Calculated properties

calcite-type scandium borate by r2SCAN, quasi-harmonic to first order -> thermal expansion along c at 300 K by r2SCAN 12.2 10⁻⁶/K [experiment: linear thermal expansion coefficient 9.72 10⁻⁶/K (calcite type, along c, 298 K)]